Calculated properties

Task: estimate the HSE06+D3(BJ) result for As incorporated on the Se sublattice (site 2 of 5) in In7GaTe3Se5 [P3m1, no. 156] (sublattice concentration 1/15) (remark: doubtful).
Answer: net spin magnetisation per cell 0.500 μ_B and maximum atom-resolved spin moment 0.130 μ_B

Task: estimate the r²SCAN result for a neutral O vacancy in MnO2 [Fd-3m] (24-atom cell) (remark: not the ground state).
Answer: net spin magnetisation per cell 25.92 μ_B and maximum atom-resolved spin moment 3.065 μ_B

Q: What does r2SCAN+rVV10 give for Sb incorporated on the Ge sublattice in Zr2TiGeO8 [P2, no. 3] (sublattice concentration 1/4)?
A: The net spin magnetisation per cell is 1 μ_B and the maximum atom-resolved spin moment is 0.218 μ_B.

Task: estimate the GGA-PBEsol result for N substituting for O in BeO [Pm-3n] (1 in 24).
Answer: net spin magnetisation per cell 1 μ_B and maximum atom-resolved spin moment 0.458 μ_B

Q: What does GGA-PBEsol give for In substituting for Ge (site 7 of 9) in Sn2Ge9Si [P3m1] (1 in 36) (remark: doubtful)?
A: The net spin magnetisation per cell is 0.349 μ_B and the maximum atom-resolved spin moment is 0.015 μ_B.

Q: What does GGA-PBEsol give for a neutral Pb self-interstitial in Ba3Ti2PbO9 [Amm2, no. 38] (supercell size: 30 atoms) (remark: doubtful: the moment doesn't fit the electron count, so bands are partly filled on this k-mesh)?
A: The net spin magnetisation per cell is 0.889 μ_B and the maximum atom-resolved spin moment is 0.075 μ_B.

Q: What does r2SCAN+D3(BJ) give for Ca substituting for Y in YF3 [P-3c1] (1 in 6)?
A: The net spin magnetisation per cell is 0.999 μ_B and the maximum atom-resolved spin moment is 0.101 μ_B.

Q: What does r2SCAN+D3(BJ)-ATM give for P substituting for O (site 1 of 4) in CaGa4O7 [C2/c] (1 in 14) (remark: doubtful: the k-mesh, or the interpolation on it, may be too coarse)?
A: The net spin magnetisation per cell is 0.500 μ_B and the maximum atom-resolved spin moment is 0.199 μ_B.